monoclinic hafnia (space group No. 14), interstitial C atom, spin magnetic moments of 1 and 0 μB in charge states -1 and -2, respectively, metastable in charge state -1 by HSE06 hybrid DFT (remark: one charge is never the lowest (negative U); the host also self-traps holes; such barriers missed their lab check, and real ones can be far lower) -> Marcus capture barrier (hole capture at charge -2) 1.09 eV